Calculations on Au incorporated on the Y sublattice (Au<sub>Y</sub>) (site 1 of 2) in cubic yttrium(III) oxide in No. 206 (on 1 of 16 sublattice sites) with optPBE-vdW yield a net spin moment of the cell of 1.998 μB and a largest spin moment on one atom of 0.822 μB.
With rVV10, we obtain for a neutral He interstitial defect (He<sub>i</sub>) in vanadium dibromide (VBr<sub>2</sub>) in No. 164 (calculated in a cell of 27 atoms) (remark: not the ground state) a net spin moment of the cell of 27 μB and a largest spin moment on one atom of 2.692 μB.
With AK13, we obtain for a neutral In vacancy (site 2 of 3) in ScIn6AlN8 in C2/m (32-atom cell) a net spin moment of the cell of 3.001 μB and a largest spin moment on one atom of 0.373 μB.
Calculations on Co substituting for Si in hexagonal diamond Si in P63/mmc (1 in 36) with PBEsol+SOC (remark: doubtful) yield a net spin moment of the cell of 0.500 μB, a largest spin moment on one atom of 0.266 μB and a largest orbital moment on one atom, in size of 0.030 μB.
With optB86b-vdW, we obtain for an Au_Ni center in barium nickelate in P63mc (site fraction 1/6) a net spin moment of the cell of 1 μB and a largest spin moment on one atom of 0.321 μB.
With r2SCAN, we obtain for neutral antisite In on the As sublattice (In<sub>As</sub>) (next to 4 Ga) in In<sub>4</sub>Ga<sub>2</sub>P<sub>3</sub>As<sub>3</sub> in No. 115 (calculated in a cell of 24 atoms) (remark: doubtful) a net spin moment of the cell of 0.224 μB and a largest spin moment on one atom of 0.038 μB.
Calculations on Br incorporated on the S sublattice (Br<sub>S</sub>) (site 3 of 3) in InGa<sub>7</sub>Se<sub>5</sub>S<sub>3</sub> in No. 1 (on 1 of 6 sublattice sites) with r²SCAN+D3(BJ) yield a net spin moment of the cell of 1.001 μB and a largest spin moment on one atom of 0.132 μB.
With LAK, we obtain for W incorporated on the Ta sublattice (W<sub>Ta</sub>) in K<sub>3</sub>Ta<sub>2</sub>BiO<sub>9</sub> in No. 164 (on 1 of 4 sublattice sites) a net spin moment of the cell of 1 μB and a largest spin moment on one atom of 0.183 μB.
With r2SCAN, we obtain for a neutral P monovacancy (V<sub>P</sub>) in Rb<sub>2</sub>NaP in No. 194 (calculated in a cell of 32 atoms) a net spin moment of the cell of 1 μB and a largest spin moment on one atom of 0.028 μB.
Calculations on I incorporated on the Te sublattice (I<sub>Te</sub>) in Na<sub>5</sub>CuO<sub>2</sub>Te in No. 123 (on 1 of 4 sublattice sites) with r2SCAN yield a net spin moment of the cell of 1 μB and a largest spin moment on one atom of 0.020 μB.
Calculations on Sb incorporated on the Hf sublattice (Sb<sub>Hf</sub>) in Ba<sub>4</sub>HfO<sub>6</sub> in No. 167 (on 1 of 4 sublattice sites) with r²SCAN+rVV10 yield a net spin moment of the cell of 1 μB and a largest spin moment on one atom of 0.187 μB.
Calculations on a neutral F interstitial defect (F<sub>i</sub>) in LaCoN<sub>3</sub> in No. 12 (calculated in a cell of 30 atoms) with r2SCAN yield a net spin moment of the cell of 1 μB and a largest spin moment on one atom of 0.276 μB.